- (-111) surface of monoclinic HfO$_{2}$, bare at first, after ligand exchange of 5.3 O per nm² at a ratio of 2 Br per O, 1.31 nm² cell: r2SCAN+rVV10 (remark: a rebuilt layer, which a real surface needn't reach) mean atoms-in-molecules (AIM) charge by Bader partitioning for added Br with Hf coordination number 2 -0.62 e, r(Br-Hf), average bond length for added Br atoms bonded to 2 Hf 2.733 Å